At the PBEsol at r²SCAN's lattice level, a phosphorus-for-aluminum substitution in corundum (Al₂O₃) (charge +2, C3 symmetry) shows a ⟨d(P–O)⟩ over 3 O neighbors of the defect P of 1.695 Å.